Computed values

Calculations on an O vacancy near the interface of Hf0.5Zr0.5O2/SiO2 on Si(001) (1.1 Å into the amorphous Hf0.5Zr0.5O2 from interface 2, the first interface of SiO2 with Hf0.5Zr0.5O2, total charge +1, reaction: H in the O vacancy → the vacancy + H on a nearby anion) with HSE06 + transition-state theory with a kT/h prefactor (remark: one path at one site in one model; not checked against measurements) yield a log10 of the zero-point-corrected forward rate per second (at 125 °C) of -25.9, a log10 of the zero-point-corrected forward rate per second (at 400 °C) of -9.8, a log10 of the zero-point-corrected reverse rate per second (at 125 °C) of 7.7 and a log10 of the zero-point-corrected reverse rate per second (at 400 °C) of 10.0.

With HSE06 hybrid DFT, we obtain for an O atom (bonded to 1 Si at 1.59 Å and 1 Al at 1.71 Å with an angle of 119°; 2.7 Å from the defect's centre; 0.4 Å into the amorphous SiO2 from the interface) at an O vacancy (charge +2; 1.2 Å into the amorphous Al2O3 from the interface) in a stack of a-Al$_{2}$O$_{3}$/a-SiO$_{2}$ stack (remark: one small model of the interface; includes a wider rearrangement of the stack) an intrinsic-atomic-orbital (IAO) charge of O (ground state) of -0.96 e.

With scalar-relativistic MP2, we obtain for an isolated pair of neutral Mg and Co atoms (lowest electronic state found, head-on collision, by centre-of-mass energy) (remark: not checked against measurements) a distance of closest approach (at 100 eV) of 0.868 Å, a distance of closest approach (at 300 eV) of 0.641 Å, a distance of closest approach (at 1000 eV) of 0.4299 Å and a distance of closest approach (at 3000 eV) of 0.2842 Å.

Calculations on Mo on Si's site in 4H-SiC (space group P63mc) (on the quasi-cubic site of Si, net spin 0 μB at charge +2 and 1 μB at charge +1) with r2SCAN + one-dimensional multiphonon theory with HSE06 coupling (remark: such values missed their lab check badly, and real capture can be far faster) yield a direct multiphonon capture cross-section at 300 K (hole capture at charge +1) of 4.3e-19 cm².

Calculations on the etch step (*O)2SiF(OH) + HF(g) + HF(g) → (*O)2SiF2 + HF(g) + H2O(g) (HF replacing OH, with a second HF as the proton's relay) on a-SiO$_{2}$ with 4.1 OH/nm² (one Si at the site coordinated before the step to F at 1.59 Å and O at 1.59, 1.61 and 1.63 Å, 1.45 nm² simulation cell) with rev-vdW-DF2//r2SCAN+rVV10 (remark: r2SCAN+rVV10 missed its lab check on barriers; one patch of a glass that a learned potential made; one site of one small amorphous model; the reference surface relaxed to a lower form; the surface is metastable, as it has a lower form) yield an activation barrier (from the adsorbed state) of 0.62 eV, a transition-state energy (relative to the separated reactants) of -0.39 eV, a reverse barrier (from the adsorbed products) of 0.67 eV and an overall barrier (largest rise from any state to a later one, desorption included) of 0.89 eV.

With r2SCAN meta-GGA, we obtain for an O atom (bonded to 1 In and 3 Zn; 3.26 Å from the defect) at interstitial H (charge -1; as a hydroxyl; nearest metals Zn at 2.3 Å, In at 2.4 Å, Zn at 2.4 Å, Zn at 2.5 Å and Zn at 2.8 Å) in InGaZnO$_{4}$ (amorphous) (remark: such values missed their lab check; a learned potential made the glass; it may ionize in a larger cell; metals trap two of the electrons, and in HSE06 such forms are almost never as stable as charge +1; includes a lasting rearrangement of the glass; the sign means little, as η is near 1) a quadrupole coupling C_Q of ¹⁷O of 2.55 MHz and a field-gradient asymmetry η of 0.94.

With r2SCAN+rVV10//rev-vdW-DF2, we obtain for the reaction Ni(tmeda)Cl2* + AlCl2* → Ni(tmeda)Cl* + AlCl3* on Al/Ni-terminated NiAl(110) (tmeda: tetramethylethylenediamine) (remark: the same calculation in rev-vdW-DF2 missed its lab check; the saddle is only one stage's, and another may be higher; a lower minimum lies just before the saddle; DFT didn't follow the whole path) an activation barrier from the separately adsorbed reactants of 0.41 eV.

Calculations on the Mg-C pair (Mg on Cu's site and interstitial C) in Cu (space group Fm-3m) (108-site supercell, 3.03 Å apart, sharing 3 host neighbours, C beside 6 Cu) with r2SCAN meta-GGA yield a change in the relaxation volume on pairing of 0.3 Å³, a largest displacement of a host atom of 0.17 Å, a Bader charge of Mg of 1.54 e, a shortest Mg-Cu distance of 2.58 Å, a displacement of Mg off the lattice site of 0.01 Å and a Bader charge of C of -0.96 e.

With RPBE, we obtain for interstitial O at the coincidence interface of C54 TiSi2(001) with Ru(0001) (solute areal density 1/(0.79 nm²), lattice-matched with 1:3 surface cells at a relative rotation of 29.9°, Ru lattice strained 2% and 1.4%, lattice parameters ordered a < b < c) (remark: the same calculation in r2SCAN missed its lab check; an idealized interface, with no sites tried inside the Ru; the conductor would break within itself first) a Rice-Wang change in the work of separation per solute atom (negative if embrittling) (solute on the Ru fracture surface) of -1.55 eV.

Calculations on an O atom (bonded to 1 In and 2 Ga; 3.13 Å from the defect) at an O vacancy (charge 0; the missing O was bonded to 2 In and 1 Ga; nearest metals In at 1.8 Å, In at 2.3 Å, Ga at 2.6 Å, Ga at 3.0 Å and Ga at 3.3 Å) in amorphous In-Ga-Zn oxide (In:Ga:Zn = 3:2:1) with HSE06 on r2SCAN geometries (remark: such values missed their lab check; a learned potential made the glass; it may ionize in a larger cell) yield a quadrupole coupling C_Q of ¹⁷O of 6.20 MHz.

With optB88-vdW//rev-vdW-DF2, we obtain for the reaction EtCpH* → (EtCp)* + H* on Ru/Si-terminated CsCl-type RuSi(110) (EtCpH: 1-ethylcyclopentadiene) (remark: not checked against measurements) a reaction energy (each species adsorbed separately) of 0.20 eV.

With ωB97X-D3(BJ), we obtain for gaseous WOCl4(C2H4)⁺ (doublet, rearranged, cation of: tetrachloro(ethylene)oxotungsten) a zero-point energy of 1.684 eV.